We ran PBEsol on Cs2Sn2Cl5I [Amm2] (+1% biaxial strain in the (001) plane) and found that its strain energy is 1.198 meV per atom and its average of the two in-plane principal stresses (tension taken as positive) is 0.523 GPa.
We ran r²SCAN+rVV10 on ZrRuFeSn [F4̄3m] (+2.4% strain along the [110] axis, no transverse cell relaxation) and found that its strain energy is 9.435 meV per atom and its σ_uniaxial (tensile > 0) is 7.783 GPa.
When Al₃B₂As₅ [Imm2] (+3% (100) biaxial strain) is calculated with PBEsol, the strain energy is 22.02 meV per atom and the average of the two in-plane principal stresses (tension taken as positive) is 6.002 GPa.
We ran PET-OMat-S+D3(BJ) (machine-learned potential) on cubic Ca2Sn [Fm-3m] (+1% uniaxial strain along [001]) and found that its strain energy is 0.645 meV per atom and its σ_uniaxial (tensile > 0) is 0.593 GPa.
When Hf2GeS4Se2 [Cm] (-1.5% uniaxial strain along [010]) is calculated with r²SCAN+rVV10, the strain energy is 2.246 meV per atom and the σ_uniaxial (tensile > 0) is -2.065 GPa.
When TaVIr₂O₈ [Immm] (-1% (001) biaxial strain) is calculated with N12 (remark: doubtful), the strain energy is 4.972 meV per atom and the average of the two in-plane principal stresses (tension taken as positive) is -7.316 GPa.
When 2H-YCuO₂ [P6₃/mmc] (uniaxially strained by +0.8% along [0001]) is calculated with r2SCAN, the strain energy is 0.676 meV per atom and the σ_uniaxial (tensile > 0) is 1.774 GPa.
When Mg₂SiO₄ [Fd3̄m] (-1.2% (001) biaxial strain) is calculated with r2SCAN, the strain energy is 3.335 meV per atom and the average of the two in-plane principal stresses (tension taken as positive) is -4.870 GPa.
When ZrMo₂O₈ [Pmn2₁] (uniaxially strained by -1% along [001]) is calculated with r2SCAN, the strain energy is 0.580 meV per atom and the σ_uniaxial (tensile > 0) is -0.888 GPa.
When Sr₄ZrPb₃O₁₂ [P1̄] (-0.8% (010) biaxial strain) is calculated with r²SCAN+SOC, the strain energy is 1.343 meV per atom and the average of the two in-plane principal stresses (tension taken as positive) is -1.875 GPa.
When ordered Hf₀.₅Zr₀.₅SiO₄ [I4̄] (-2.4% (001) biaxial strain) is calculated with PBEsol, the strain energy is 18.25 meV per atom and the average of the two in-plane principal stresses (tension taken as positive) is -12.78 GPa.
When Al₃PAsSb [P3m1] ((112̄0) plane strained biaxially by +2.4%, remaining dimensions unchanged) is calculated with PBEsol, the strain energy is 13.40 meV per atom and the average of the two in-plane principal stresses (tension taken as positive) is 3.590 GPa.
When rhombohedral BaTiO3 [R3m] (+3% biaxial strain in the (10-10) plane, other dimensions held) is calculated with PBEsol, the strain energy is 17.78 meV per atom and the average of the two in-plane principal stresses (tension taken as positive) is 7.119 GPa.
We ran LDA on ε-InSe [P6̄m2] (uniaxially strained by -3% along [0001]) and found that its strain energy is 3.085 meV per atom and its σ_uniaxial (tensile > 0) is -1.102 GPa.
We ran HISS+SOC on Li2Hg2PSb [R3m] (-1.5% uniaxial strain along [1-100], other dimensions held) and found that its strain energy is 1.372 meV per atom and its σ_uniaxial (tensile > 0) is -1.413 GPa.
When Mg₂SnS₃O [Cm] (+1.8% shear, axes [001] and [010]) is calculated with r²SCAN+D3(BJ), the strain energy is 0.411 meV per atom and the σ_shear is 0.348 GPa.
We ran PBEsol on B₄PAs₂Sb [Pmm2] (+0.5% (100) biaxial strain) and found that its strain energy is 0.723 meV per atom and its average of the two in-plane principal stresses (tension taken as positive) is 1.702 GPa.
We ran HSE06 on L12 Fe₃Pt [Pm3̄m] (+1.5% (111) biaxial strain) (remark: doubtful: the cells may be in different spin or electronic states, so their differences needn't come from the stated change) and found that its strain energy is -83.06 meV per atom and its average of the two in-plane principal stresses (tension taken as positive) is -6.429 GPa.
We ran GFN1-xTB (tight binding) on Nb₆Cr [C2/m] (uniaxially strained by +1% along [100]) and found that its strain energy is 0.457 meV per atom and its σ_uniaxial (tensile > 0) is 0.841 GPa.
When In3GaN4 [I-42m] (+3% biaxial strain in the (001) plane) is calculated with r2SCAN, the strain energy is 11.85 meV per atom and the average of the two in-plane principal stresses (tension taken as positive) is 4.348 GPa.
We ran r2SCAN on ordered Ge₀.₁₂₅Si₀.₈₇₅ [Cm] (-2.4% (001) biaxial strain) and found that its strain energy is 15.17 meV per atom and its average of the two in-plane principal stresses (tension taken as positive) is -5.087 GPa.
We ran r2SCAN on sinoite (Si₂N₂O) (uniaxially strained by -1% along [001]) and found that its strain energy is 1.360 meV per atom and its σ_uniaxial (tensile > 0) is -3.312 GPa.
When ZnPbSn2P3Sb [P1] (+0.5% biaxial strain in the (100) plane) is calculated with PET-OMAD-S (machine-learned potential), the strain energy is 0.081 meV per atom and the average of the two in-plane principal stresses (tension taken as positive) is 0.102 GPa.
We ran OFR2 on ordered Ga₀.₅Al₀.₅N [Pmmn] (+1.5% shear, axes [010] and [001]) and found that its strain energy is 1.617 meV per atom and its σ_shear is 3.887 GPa.